{"compound": "Zn2ZrHf3", "space_group": "P4/mmm, tetragonal", "method": "DFT (r2SCAN)", "colour CIELAB (L*)": 78, "colour CIELAB (a*)": 1, "colour CIELAB (b*)": 1, "colour CIELAB (C*)": 1}
{"compound": "FeV2Ti", "space_group": "Immm, orthorhombic", "method": "DFT (r2SCAN)", "interband ε2 (0.5 eV)": 20, "interband ε2 (0.75 eV)": 26, "interband ε2 (1 eV)": 36, "interband ε2 (1.25 eV)": 44, "interband ε2 (1.5 eV)": 41, "interband ε2 (2 eV)": 38}
{"compound": "MoCo2Ir", "space_group": "Cmcm", "method": "DFT (r2SCAN)", "volume [Å³/atom]": 12.6}
{"compound": "AgPrOSe", "space_group": "P4/nmm, tetragonal", "method": "DFT (r2SCAN)", "electron density of states mass [m_e]": 0.29, "effective density of conduction states at 300 K [per cm³]": 3.8e+18, "distance to the next conduction band [eV]": 1.51, "hole mass [m_e]": 0.75, "hole density of states mass [m_e]": 1.9, "effective density of valence states at 300 K [per cm³]": 6.4e+19}
{"compound": "GaZr2Sb3", "space_group": "P-4m2, tetragonal", "method": "DFT (r2SCAN)", "electrons per atom (filled shells, Zr 4d)": 3.2, "band centre from the Fermi level (filled shells, Zr 4d) [eV]": -1.96, "electrons per atom (filled shells, Ga 4s)": 1.2, "band centre from the Fermi level (filled shells, Ga 4s) [eV]": -6.27, "electrons per atom (filled shells, Ga 4p)": 2.2, "electrons per atom (filled shells, Sb 5s)": 1.5}
{"compound": "Sc5Sb2As", "space_group": "Pnma, orthorhombic", "method": "DFT (r2SCAN)", "mean Bader charge (Sc) [e]": 1.26, "mean Bader charge (Sb) [e]": -2.03, "mean Bader charge (As) [e]": -2.23}
{"compound": "pyrite-type SiAs2", "space_group": "Pa-3", "method": "DFT (r2SCAN)", "unscreened plasma energy of free electrons [eV]": 3.06, "sunlight absorbed by an opaque piece [%]": 51, "daylight through a 10 nm film [%]": 19, "mean interband ε2 from 800 to 2500 nm": 13}
{"compound": "PtRhCr2", "space_group": "Pmm2, orthorhombic", "method": "DFT (r2SCAN)", "field gradient Vzz (Rh) [×10²¹ V/m²]": 1.68, "field gradient's asymmetry (Rh)": 0.78}
{"compound": "TaNbAu2", "space_group": "Cmm2", "method": "DFT (r2SCAN)", "mean Bader charge (Ta) [e]": 0.47, "mean Bader charge (Nb) [e]": 0.58, "mean Bader charge (Au) [e]": -0.53}
{"compound": "C16H10F10KNO", "space_group": "P-1, triclinic", "method": "hybrid DFT (HSE06)", "theoretical least direct gap [eV]": 3.60, "theoretical band gap with spin-orbit coupling [eV]": 3.57}
{"compound": "NaTcH2Cl8", "space_group": "C2/m", "method": "r2SCAN+rVV10", "states at the Fermi level per eV per atom of its element (Tc 4d)": 1.62, "states at the Fermi level per eV per atom of its element (H 1s)": 0.003, "states at the Fermi level per eV per atom of its element (Cl 3p)": 0.26}
{"compound": "InMn2BiO6", "space_group": "R3, rhombohedral", "method": "r2SCAN+U", "net spin moment (with spin-orbit coupling) [μB per formula unit]": 8.00}
{"compound": "PaLi3I7", "space_group": "Cm, monoclinic", "method": "r2SCAN+rVV10", "electron density of states mass [m_e]": 11, "effective density of conduction states at 300 K [per cm³]": 9.1e+20, "distance to the next conduction band of its spin [eV]": 0.01, "hole density of states mass [m_e]": 19, "effective density of valence states at 300 K [per cm³]": 2.1e+21, "distance to the next valence band of its spin [eV]": 1.15}
{"compound": "YNiSO7H3", "space_group": "Pnma, orthorhombic", "method": "r2SCAN+U", "electron mass (along a) [m_e]": 43}
{"compound": "YZr2Si2", "space_group": "P4/mbm", "method": "DFT (r2SCAN)", "states at the Fermi level per eV per atom of its element (Y 4d)": 1.18, "states at the Fermi level per eV per atom of its element (Zr 4d)": 1.15, "states at the Fermi level per eV per atom of its element (Si 3p)": 0.20}
{"compound": "Ga2ZnPt9", "space_group": "P4/mmm, tetragonal", "method": "DFT (r2SCAN)", "absorption of a small sphere in water (400 to 700 nm) [μm²/μm³]": 10, "absorption of a small sphere in water (700 to 1350 nm) [μm²/μm³]": 4.5}